Calculated properties

Formula, Symmetry, System, Theory, Surface energy [J/m²]
Ag5SiO4(100) surface, #58, "top layer 2 Ag, then Ag2O", r2SCAN meta-GGA, 0.80
bismuth silicon oxide (Bi12SiO20), #197, "(110) slab, top layer Bi, then 3 O", r2SCAN meta-GGA, 0.57